DFT results

Calculations on cubic LiNi2Si (space group Fm-3m) with RPBE + Boltzmann transport (remark: the same calculation in r2SCAN missed its lab check) yield a phonon-limited resistivity at 295 K of 6.88 μΩ cm, a phonon-limited resistivity at 373 K of 8.96 μΩ cm and a phonon-limited resistivity at 673 K of 16.7 μΩ cm.
Calculations on a Ru atom (in C12H13Ru; bonded to 8 C, and to 3 Ru of the surface) of reacted (benzene)(1,3-cyclohexadiene)ruthenium (split into C12H13Ru (on Ru) and H (on Ru)) on bare Ru(0001) (coverage 0.99 per nm²) with RPBE ΔSCF on r2SCAN+rVV10 geometries (remark: not checked against measurements; other products may be lower; less sure for a transition metal in a compound) yield a core-level Ru 3d5/2 binding-energy shift (relative to Ru bonded to 10 C in gaseous Ru(C6H6)(chd), after adding the adsorbate-free surface's work function) of -0.33 eV.
Calculations on the Σ93 (825)[11-2] symmetric tilt grain boundary in fcc Cu with r2SCAN meta-GGA yield a radius of the largest interstitial hole, to the nearest nucleus of 1.95 Å.
Calculations on Co on Nb's site in NbN (space group P-6m2) (rich limits set by the pure elements or spontaneous vacancies, ignoring other compounds) with RPBE on r2SCAN geometries (remark: not checked against measurements) yield a solution energy (Nb-rich, Co from bulk Co) of 3.24 eV and a solution energy (N-rich, Co from bulk Co) of 1.33 eV.
Calculations on the dissociative attachment process e + MoF4 → F⁻ + MoF3 in the gas phase with PBE0-D3(BJ)//ωB97X-D3(BJ) (remark: not checked against measurements) yield a thermochemical threshold energy at 0 K of 1.22 eV.
Calculations on the gas-phase dissociative electron attachment e⁻ + InCl3(NHMe2) → InCl2(NHMe2) + Cl⁻ with r2SCAN-D4//ωB97X-D3(BJ) (remark: not checked against measurements) yield a thermochemical threshold energy at 0 K of 0.42 eV.
Calculations on the reaction H2* → 2 H* on Mo(110) precovered with 1.8 CH2CHCH2 per nm² (1.12 nm² cell) with RPBE//rev-vdW-DF2 yield an activation barrier from the adsorbed reactant of 0.05 eV, a reverse activation barrier from the separately adsorbed products of 1.14 eV, an energy of the transition state relative to the gas-phase reactant of -0.12 eV and an energy of the transition state less that on the clean surface, both relative to the gas of 0.02 eV.
With rev-vdW-DF2//r2SCAN+rVV10, we obtain for the reaction Hf* + F* + H2(g) → HfH* + HF(g) at the added Hf atom (originally bonded to 6 F) on HfF4(100) with one added HfF4 unit (1.52 nm² cell) (remark: not checked against measurements) a reaction energy of the ligand's uptake of 2.06 eV.
With r2SCAN meta-GGA, we obtain for an O atom (bonded to 1 In and 3 Zn; 3.06 Å from the defect) at an O vacancy holding one H (charge +1; as H on metal; the missing O was bonded to 3 In and 1 Zn; nearest metals Zn at 2.0 Å, In at 2.1 Å, In at 2.2 Å, In at 2.7 Å and Zn at 2.8 Å) in amorphous indium-zinc oxide (1:3 In:Zn) (remark: such values missed their lab check; a learned potential made the glass; the sign means little, as η is near 1) a quadrupole coupling C_Q of ¹⁷O of 2.89 MHz and a field-gradient asymmetry η of 0.93.
Calculations on a Zn atom (bonded to 4 O; 2.27 Å from the defect) at interstitial H (charge -1; as H on metal; nearest metals Zn at 1.7 Å, Zn at 1.9 Å, Zn at 2.3 Å, Zn at 2.8 Å and Zn at 3.0 Å) in amorphous gallium-zinc oxide (1:1 Ga:Zn) with LAK on r2SCAN geometries (remark: such values missed their lab check; a learned potential made the glass; usually not the lowest form at this charge; includes a lasting rearrangement of the glass) yield a quadrupole coupling C_Q of ⁶⁷Zn of -21.1 MHz.
Calculations on an O atom (bonded to 2 In and 1 Ga; 3.76 Å from the defect) at interstitial H (charge +1; as a hydroxyl; nearest metals Ga at 2.5 Å, In at 2.5 Å, In at 2.5 Å, Zn at 2.7 Å and In at 3.3 Å) in non-crystalline In–Ga–Zn oxide with [In]:[Ga]:[Zn] = 4:1:1 with LAK on r2SCAN geometries (remark: such values missed their lab check; a learned potential made the glass) yield a quadrupole coupling C_Q of ¹⁷O of 4.12 MHz.
Calculations on P21/c ZrO2 with 12.5% of the cations replaced by La and 12.5% by Nb (stress-free, one quasi-random Zr24La4Nb4O64 cell) with HSE06 hybrid DFT (remark: not checked against measurements) yield a mean optical permittivity of 4.58.
Calculations on a Zn atom (with a share of the trapped electrons; neighbours O at 1.97, 1.97 and 2.01 Å; nearest metal Zn at 2.51 Å; 5.08 Å from the defect) at an O vacancy holding one H (charge -1; as H on metal; the missing O was bonded to 4 Zn; nearest metals Zn at 1.8 Å, Zn at 1.8 Å, Zn at 2.2 Å, Zn at 2.7 Å and Zn at 3.3 Å) in amorphous Ga-Zn oxide (Ga:Zn = 1:5) with r2SCAN meta-GGA (remark: a learned potential made the glass; metals trap two of the electrons, and in HSE06 such forms are almost never as stable as charge +1) yield a gain of s electrons in the atom's sphere (relative to the same atom without the defect) of 0.05.
With ωB97X-D3(BJ), we obtain for gaseous SiHMeCl2⁻ (doublet, anion of: dichloro(methyl)silane) (remark: the ion is at best metastable) a zero-point energy of 1.285 eV, a lowest harmonic wavenumber of 97 cm-1 and a highest harmonic wavenumber of 3148 cm-1.
Calculations on the gas-phase protolysis Al(CH3)3 + HN(CH3)2 → Al(N(CH3)2)(CH3)2 + CH4 with ωB97X-D3(BJ) yield a Al-C distance (reacting bond in the first reactant) of 1.96 Å, a Al-C Mayer bond order (reacting bond in the first reactant) of 1.05, a Hirshfeld charge on the Al in the first reactant of 0.59 e, a H-N distance (reacting bond in the second reactant) of 1.01 Å and a H-N Mayer bond order (reacting bond in the second reactant) of 0.98.
Calculations on the reaction SiH4(g) → SiH3* + H* (dissociative adsorption) at the two atoms of the upper terrace's last dimer (bare Si and bare Si) on otherwise H-terminated Si(001)-(2×1) with rebonded SB steps (4.73 nm² cell) with HSE06-D3(BJ)//r2SCAN+rVV10 with a CCSD(T) cluster correction (remark: r2SCAN+rVV10 missed its lab check on barriers) yield an activation barrier (from the adsorbed state) of 0.48 eV, a transition-state energy (relative to the separated reactants) of 0.20 eV, a reverse barrier of 2.37 eV and an overall barrier (largest rise from any state to a later one) of 0.48 eV.
Calculations on the ligand transfer F* + AlCl(CH3)2 → Cl* + AlF(CH3)2, which hands Cl to a top Ga atom (originally bonded to 5 F) on GaF3(01-12), fivefold site (2.01 nm² cell) with HSE06-D3(BJ)//r2SCAN+rVV10 (remark: not checked against measurements) yield an adsorption energy before reaction (negative if bound) of -2.20 eV.
Calculations on gaseous W(CO)5(OH2) (name: aquapentacarbonyltungsten) with binary-encounter-Bethe (BEB) theory on Hartree-Fock orbitals with an ωB97M-V threshold (remark: not checked against measurements; its ionization threshold is unsure; Hartree-Fock's electronic state may differ from DFT's) yield a total electron-impact ionization cross section at 50 eV of 18.9 Å², a total electron-impact ionization cross section at 70 eV of 20.8 Å², a total electron-impact ionization cross section at 100 eV of 21.0 Å², a total electron-impact ionization cross section at 200 eV of 17.6 Å², a total electron-impact ionization cross section at 500 eV of 10.9 Å² and a total electron-impact ionization cross section at 1000 eV of 6.74 Å².
Calculations on atomic F adlayer on Si/Ti-terminated Ti5Si3(0001) (1.44 nm² cell) with rev-vdW-DF2 (remark: not checked against measurements; the surface itself rearranges) yield a mean formation energy per adsorbate (14.6 per nm², against F2(g)) of -3.97 eV.
Calculations on hexagonal Al5W(10-11) (space group P6_322) (outer planes as cut: Al/Al/Al/Al at depths of 0.0/0.3/0.6/1.0 Å, number 1 by rising energy of 3 such terminations, which differ deeper down) with optB88-vdW//rev-vdW-DF2 (remark: not checked against measurements) yield a surface energy (at mid-range chemical potentials) of 1.42 J/m2.
With transition-state theory on r2SCAN+rVV10, we obtain for bis(tert-butylimido)bis(dimethylamido)molybdenum adsorbed on a full inhibitor layer of (dimethylamino)trimethylsilane (bound by SiMe3(NMe2) + H* → SiC3H9* + C2H7N; 2.8 per nm²), less one molecule per cell, on amorphous SiO2 with 4.1×10¹⁴ OH/cm² (1.45 nm² cell, gas at 10 Pa) (remark: not checked against measurements; one patch of a glass that a learned potential made; the slab has a lower form; with estimated vibrations) a log10 of the equilibrium fractional coverage by the intact molecule, ignoring reactions (250 °C) of -9.5.
With DFT-LDA, we obtain for Ti:ZrO2 in the antipolar Pbca phase, 37.5 cation% Ti (stress-free, one quasi-random Zr20Ti12O64 cell) (remark: not checked against measurements) a shortest edge of the pseudocubic cell of 4.855 Å, a middle edge of the pseudocubic cell of 4.924 Å and a longest edge of the pseudocubic cell of 5.100 Å.
With r2SCAN meta-GGA, we obtain for an O atom (bonded to 1 In, 1 Ga and 1 Zn; to 1 In, 1 Ga and 2 Zn without the defect; 3.70 Å from the defect) at interstitial H (charge -1; as H on metal; nearest metals Zn at 1.6 Å, Zn at 2.0 Å, In at 2.7 Å, Ga at 2.8 Å and Zn at 3.1 Å) in InGaZnO4 (amorphous, quench rate = 270 K/ps) (remark: not checked against measurements; a learned potential made the glass; usually not the lowest form at this charge; includes a lasting rearrangement of the glass; without the cell's charged background, about 0.2 eV higher per unit of positive charge; with the core hole its sign may differ) an initial-state O 1s binding-energy shift (relative to its element's mean in the defect-free film) of -0.32 eV and an initial-state O 1s binding-energy shift (relative to the same atom without the defect) of -0.25 eV.
With PBE0-D3(BJ)//ωB97X-D3(BJ), we obtain for the gas-phase dissociative ionization e⁻ + SiMe3(SH) → SiMe2(SH) + CH3⁺ + 2 e⁻ (remark: not checked against measurements) a thermochemical threshold energy at 0 K of 13.71 eV.